Simulation summary

Ti4CrN5 [R-3m] was studied in DFT-PBE, where its N(E) within ~0.2 eV of EF equals 0.432 states/eV per atom, its spin polarisation of the electronic states near the Fermi level equals -4.08 % and its largest local spin magnetic moment μ_spin equals 2.266 μ_B.

Cs2MnF6 (caesium hexafluoromanganate(IV)) [Fm-3m] was studied in DFT-PBEsol, where its magnetic moment equals 0.33 Bohr magnetons per atom.

PdAuIn8 [C222] was studied in DFT-PBE, where its volume per atom equals 25.3 Å3/atom.

Within PBE+D3(BJ), In4Se3S [P3m1] is found to have an electron band mass of 0.09 mₑ.

Within DFT-PBEsol, Cs2PNO6 [Pm] is found to have an electron band mass of 1.03 mₑ.

In the lab, unstrained MnTe (NiAs type, P63/mmc) shows an ordered moment of 5 μB (for Mn). MnTe (manganese monotelluride) [P63/mmc] ((11-20) in-plane biaxial strain of +1%) was studied in DFT (LDA), where its N(E) within ~0.2 eV of EF equals 0.502 states/eV per atom, its Fermi velocity averaged over the Fermi surface equals 2.809 10⁵ m/s and its largest local spin magnetic moment μ_spin equals 3.535 μ_B.

Within MACE-MPA-0 (machine-learned potential), Cs2AuBiI6 [P4/mmm] is found to have a C44 of 5.24 GPa, a Voigt-Reuss-Hill Poisson ratio ν_VRH of 0.297, a longitudinal sound speed in the polycrystalline material of 2.200 km/s, a speed of sound (shear waves, polycrystal) of 1.183 km/s and a Debye characteristic temperature from elastic data of 108.7 K.

Within PET-OMat-S (machine-learned potential), MnFeCo6 [P4/mmm] is found to have a lowest zone-centre optic mode frequency (negative when imaginary) of 148.8 1/cm.

Within DFT-PBE, BaSrTi2O6 (BST 50/50) [Fm-3m] (-0.5% strain applied along the [110] axis) is found to have an electron band mass of 0.59 mₑ.

Within MACE-MPA-0+D3(BJ) (machine-learned potential), brookite titanium(IV) oxide [Pbca] (biaxially strained by +1.6% in the (010) plane, cell otherwise fixed) is found to have a ΔE vs. the undeformed cell of 7.154 meV per atom and a mean in-plane normal stress in the tension-positive convention of 6.317 GPa.

Cu3Au-type MnPd3 was studied in DFT-r2SCAN, where its magnetic moment equals 1.24 Bohr magnetons per atom.

Within PBE+D3(BJ), Mo2Re2S5Se3 [Cm] ((100) in-plane biaxial strain of +2.4%) is found to have a longest Se–neighbour distance in the first coordination sphere of 2.551 Å and an out-of-plane strain normal to (100) of -1.455 %.